{"compound": "M'-LuTaO4", "space_group": "P2/c", "system": "(010) surface, 5.4 Å film", "method": "PBE", "ionisation energy [eV]": 7.56}
{"compound": "NiCoSi4", "space_group": "R-3m", "system": "Sn-for-Si substitution (10-fold site), 1 in 16", "method": "LDA", "average DOS within approximately ±0.4 eV of the Fermi level [states/eV per atom]": 0.234}
{"compound": "ordered W0.6Mo0.4Si2(001) slab", "space_group": "C2/m", "system": "14.8 Å film", "method": "r2SCAN", "average DOS within approximately ±0.2 eV of the Fermi level [states/eV per atom]": 0.351}
{"compound": "edgarbaileyite (Hg6Si2O7)", "system": "Cd-for-Hg substitution (site 2 of 2), 8.33% Cd", "method": "PBEsol", "unit-cell parameter a [Å]": 11.90, "cell length b [Å]": 7.382, "c [Å]": 6.130, "mean distance between the dopant and the closest atom [Å]": 2.121, "ΔV/V (per-atom volumes) [%]": -0.858}
{"compound": "SbTaSe4", "system": "nanosheet", "method": "WC", "E_vac − E_F [eV]": 5.48}
{"compound": "HfFe2O4", "space_group": "Fd-3m", "method": "PBEsol", "calculated E_gap [eV]": 0.00}
{"compound": "Sn2SeTe", "space_group": "P21/m", "system": "sheet, 2 layers", "method": "LDA", "ionisation energy [eV]": 4.55}
{"compound": "Al12W2NbTi", "space_group": "Fmmm", "method": "PBEsol", "unit-cell parameter a [Å]": 7.599, "cell length b [Å]": 7.610, "c [Å]": 16.78}
{"compound": "SnMg2SiN4", "space_group": "C2", "system": "neutral Mg on the Si site, 32-atom cell, from the pure elements", "method": "PBEsol", "formation enthalpy [eV]": 5.73}
{"compound": "KSbO3", "space_group": "R-3", "system": "(10-11) surface, 9.1 Å film", "method": "PBEsol", "ionisation energy [eV]": 4.73}
{"compound": "TlAgTiMg", "space_group": "F-43m", "method": "PBE", "unit-cell parameter a [Å]": 6.803, "crystal density [g/cc]": 8.111, "avg. NN distance r_NN [Å]": 2.946, "minimum interatomic distance [Å]": 2.946}
{"compound": "ordered Cd0.5Hg0.5S", "space_group": "P3m1", "method": "HSE06@PBE", "calculated minimum vertical band gap [eV]": 1.029}